Ta₃NbC₄ (No. 65) by SevenNet-l3i5 (machine-learned potential) → cell volume per atom 11 Å³ per atom